First-principles data

reaction TiBr4* + SiH3* → TiBr3* + SiH3Br* on Si-terminated C49-TiSi2(021) (axes a < c < b); harmonic transition-state theory on r2SCAN+rVV10//rev-vdW-DF2 (remark: the same calculation in rev-vdW-DF2 missed its lab check on barriers; the barrier may be too low, as DFT didn't follow the whole path; a lower minimum lies just before the saddle; DFT didn't follow the whole path); base-10 logarithm of the per-site forward rate constant in s⁻¹ at 200 °C and unit coverages: 4.0; base-10 logarithm of the per-site forward rate constant in s⁻¹ at 300 °C and unit coverages: 5.4; base-10 logarithm of the per-site forward rate constant in s⁻¹ at 400 °C and unit coverages: 6.4
Ru(CO)3(NH3)⁺ + CO + 2e⁻ channel in electron ionization of gas-phase Ru(CO)4(NH3); r2SCAN-D4//ωB97X-D3(BJ) (remark: not checked against measurements); thermodynamic threshold energy at 0 K: 8.33 eV
gaseous Ru(EtCp)(CO), name: carbonyl(ethylcyclopentadienyl)ruthenium; binary-encounter-Bethe (BEB) theory on Hartree-Fock orbitals with an ωB97M-V threshold (remark: not checked against measurements; Hartree-Fock's electronic state may differ from DFT's); total ionisation cross section σ_ion for 50 eV electrons: 22.3 Å²; total ionisation cross section σ_ion for 70 eV electrons: 23.9 Å²; total ionisation cross section σ_ion for 100 eV electrons: 23.5 Å²; total ionisation cross section σ_ion for 200 eV electrons: 19.0 Å²; total ionisation cross section σ_ion for 500 eV electrons: 11.3 Å²; total ionisation cross section σ_ion for 1000 eV electrons: 6.91 Å²
Li2PtGa (F-43m); r2SCAN (remark: not checked against measurements); G/A (ballistic) across (001): 0.902 ×10¹⁵ S/m²; G/A (ballistic) across (110): 0.855 ×10¹⁵ S/m²; G/A (ballistic) across (111): 0.850 ×10¹⁵ S/m²; ballistic conductance per area, mean over all planes: 0.870 ×10¹⁵ S/m²
ZrSiO4 (No. 141), vacancy-Cl pair (V_{O}–Cl_{O}), lowest-energy structure on the migration pathway; r2SCAN (remark: not checked against measurements); lowest principal value of the elastic dipole tensor for q = +3, EF = E_VBM (positive = expansive): 3.9 eV; intermediate principal value of the elastic dipole tensor (positive = expansive) for charge state +3, Fermi level at the VBM: 16.5 eV; highest elastic dipole principal value for the defect with charge +3, Fermi level at the top of the valence band (expansion positive): 21.9 eV
AlN (wurtzite), Sc content 16.7% of cation sites, (0001) film, -2% biaxial strain, one Al40Sc8N48 SQS, lowest-barrier unconstrained switching path found, 48 f.u.; LDA (remark: not checked against measurements); polarization switching barrier: 89.9 meV per formula unit
gas-phase dissociative electron attachment e⁻ + Mg(NH2)(NEtMe) → Mg(NH2)⁻ + NEtMe; ωB97M-V//ωB97X-D3(BJ) (remark: not checked against measurements); thermodynamic threshold energy at 0 K: 1.94 eV
alpha-quartz SiO2 (P3221), P on Si's site next to a vacancy of O, charge +1, atom: O with 1 P at 1.56 Å and 1 Si at 1.69 Å, 1.6 Å from the defect; HSE06 ΔSCF on r2SCAN geometries (remark: such values missed their lab check); O 1s XPS chemical shift relative to the defect-free host: 1.99 eV
surface reaction Pt(CH2CHCH2)2* → Pt(CH2CHCH2)(CH2CHCH)* + H* on the Si-terminated PtSi(011) surface (axes b < a < c); optB88-vdW//rev-vdW-DF2 (remark: the same calculation in rev-vdW-DF2 missed its lab check; the barrier may be too low, as DFT didn't follow the whole path); activation energy (Ea) relative to the adsorbed reactant state: 1.03 eV; apparent activation energy relative to the gas-phase reactant: -2.90 eV
amorphous Si3N4 with 4.3 NH2 and 4.3 NH per nm², reaction RuCpEt(CO)2 → Ru(C5H5)Et(CO)* + CO (RuCpEt(CO)2 = dicarbonyl(cyclopentadienyl)(ethyl)ruthenium), 1.16 nm² cell, gas at 10 Pa; transition-state theory on rev-vdW-DF2//r2SCAN+rVV10 (remark: this method missed its lab check on sticking probabilities; an approximate top, which may be no true saddle; its edge-sharing tetrahedra may be unusually reactive; one patch of a glass that a learned potential made; the slab has a lower form; with estimated vibrations); base-10 logarithm of the unimolecular rate constant from the adsorbed state in s⁻¹ at 250 °C: -7.1
formation of Mo(NH)* and PF3* from Mo(NH)(PF3)* on the Mo/N-terminated (001) facet of β-phase Mo2N; optB88-vdW//rev-vdW-DF2 (remark: the same calculation in rev-vdW-DF2 missed its lab check; an earlier saddle may be higher; no saddle was found on the path; further bonds break past the saddle); proposed-path barrier height above the adsorbed initial state: 0.69 eV
amorphous 1:2:1 indium-gallium-zinc oxide, O atom (of a hydroxyl; neighbours Ga at 1.85 Å (which has 4 O), In at 2.11 Å (6 O); H at 1.003 Å; 1.0 Å from the defect) at interstitial H (charge +1; as a hydroxyl; nearest metals Ga at 2.5 Å, Ga at 2.5 Å, In at 2.6 Å, Ga at 2.9 Å and Ga at 3.3 Å), spectrum broadened by 1 eV, photon energies calibrated using the experimental ZnO peak; r2SCAN with a full core hole (remark: such values missed their lab check; a learned potential made the glass); rising-edge energy at 0.25 Mb in the O K-edge absorption spectrum: 533.55 eV; centre of gravity of the oxygen K-edge X-ray absorption spectrum over 528–548 eV: 540.01 eV; O K-edge NEXAFS peak position (1st of 3): 534.8 eV; photon energy of O K-edge absorption peak 2 of 3: 539.6 eV; O K-edge photoabsorption peak location (no. 3 of 3): 544.2 eV
single gas-phase pair of neutral C and Sn atoms, lowest electronic state found, relative to the separated-atom limit; scalar-relativistic r2SCAN (remark: not checked against measurements); interaction potential at an internuclear distance of 0.15 Å: 9861.8 eV; interaction potential at an internuclear distance of 0.2 Å: 5775.9 eV; interaction potential at an internuclear distance of 0.25 Å: 3607.6 eV; interaction potential at an internuclear distance of 0.3 Å: 2365.0 eV; interaction potential at an internuclear distance of 0.35 Å: 1627.3 eV; interaction potential at an internuclear distance of 0.4 Å: 1168.4 eV
anatase TiO2 (No. 141), Fe-for-Ti substitution, charge 0, spin 2, about D2d symmetry, nucleus: O with 3 Ti at 1.93 to 1.98 Å, 3.85 Å from the atom with the most spin, mean of 8 alike; r2SCAN on HSE06 geometries (remark: in a test radical the isotropic part was over 25% off the all-electron value); isotropic hyperfine parameter a for ¹⁷O: -0.19 MHz; ¹⁷O dipolar hyperfine coupling T (A∥ = a_iso + 2T): -0.24 MHz
dissociation of adsorbed C2H5 into adsorbed C2H4 and H on CN-precovered Al/Ni-terminated NiAl(110) (4.3 CN/nm²), lateral cell area: 0.94 nm²; RPBE//rev-vdW-DF2 (remark: not checked against measurements; the search may have missed a lower arrangement of the layer); reaction energy for separately adsorbed reactants and products: 0.34 eV
the gas-phase reaction Ru(allyl)2(CO)2 → Ru(allyl)(CO)2 + allyl; a collision-limit estimate on CCSD(T)//PBE0-D3(BJ) (remark: not checked against measurements; the program warned about an electronic state); common logarithm of an upper bound on the high-pressure-limit rate constant in s⁻¹ at 200 °C: -8.5; common logarithm of an upper bound on the high-pressure-limit rate constant in s⁻¹ at 300 °C: -3.5; common logarithm of an upper bound on the high-pressure-limit rate constant in s⁻¹ at 400 °C: 0.1
Pca2_1 HfO2 (001) slab in vacuum (6 cation layers), polar axis along c, 1×2 supercell (52 Å²) with 2 OH⁻ adsorbed on the positive surface and 2 H⁺ on the negative surface, 1 Be substituting for Hf and 1 oxygen vacancy, dopants in the outermost cation layer of the positive polar surface; one-shot HSE06 on r2SCAN+rVV10 orbitals and geometries (remark: not checked against measurements; includes a lasting rearrangement of the host); solution energy (taking up wurtzite BeO and giving off monoclinic HfO2): 0.828 eV per Be
Al3Hf (I4/mmm), antisite disorder, D022 structure, long-range order parameter 0.00, where 1 is ordered and 0 random; PBEsol (remark: a cell changed shape, which a film might not allow); root-mean-square displacement of atoms from their ideal lattice positions: 0.30 Å; largest principal strain against the perfect crystal at equal volume (in any cell, uncertain by up to 2 points): 11.9 %
CF2 on the (211) surface of iridium; rev-vdW-DF2; net atoms-in-molecules (AIM) charge of the adsorbate: -0.30 e; work function change upon adsorption at one adsorbate per 1.09 nm²: 0.26 eV; maximum harmonic vibrational wavenumber of the adsorbate: 1039 cm^-1
perovskite SrTiO3 with 2 substitutional Ga_Ti and 1 V_O in 4 formula units, lowest arrangement found, stress-free, space group Amm2, pseudocubic axes a ≤ b ≤ c; PBEsol on r2SCAN+rVV10 geometries (remark: not checked against measurements); mean Sr Born charge Z* parallel to a: 2.47 e; average Sr Born charge Z* parallel to b: 2.45 e; mean cc component of the Born effective charge tensor of Sr: 2.61 e; mean Ga Born charge Z* parallel to a: 4.11 e; average Ga Born charge Z* parallel to b: 3.31 e; mean cc component of the Born effective charge tensor of Ga: 3.50 e
gas-phase reaction Ti(OMe)4 + HF → TiF(OMe)3 + MeOH; PBE0-D3(BJ); imaginary frequency of the transition state (absolute value): 376 cm^-1; transition-state F-H bond length (bond being broken): 1.118 Å; transition-state Ti-O bond length (bond being broken): 1.969 Å; d(O-H) of the forming bond in the transition state: 1.217 Å; d(Ti-F) of the forming bond in the transition state: 2.253 Å
Pca2₁ Hf0.5Zr0.5O2 with 6.25% Cr on cation sites, compensated by vacancies on 1.56% of O sites, zero stress, one Hf15Zr15Cr2O63 SQS supercell, coherent switching path through the t-phase; r2SCAN+rVV10 (remark: the tetragonal structure is distorted); transition-state volume per cation: 33.58 Å³; computed band gap Eg (at the transition state): 1.85 eV
Br-terminated Ge(100)-(2×1) (one Br per dimer atom), etch step (*Ge)2(*GeBr)GeBr + Br2(g) → (*Ge)2GeBr2 + *GeBr2 (Br2 breaking the Ge-Ge dimer bond), 1.28 nm² slab model; r2SCAN+rVV10; length of the new Ge-Br bond in the product (shorter of two): 2.37 Å; length of the new Ge-Br bond in the product (longer of two): 2.39 Å
Cl adatom on a freestanding 2H-MoTe2 monolayer; HSE06 (remark: such sites, shapes and spins missed their lab check); total spin magnetisation (q = +1): 0.0 μB; minimum Cl–Te distance for defect charge +1: 2.37 Å; Cl atom height h relative to the outer atomic plane of the sheet at charge +1: 2.01 Å; Bader charge on Cl (q = +1): -0.47 e; total spin magnetisation (q = 0): 1 μB; minimum Cl–Te distance for defect charge 0: 2.64 Å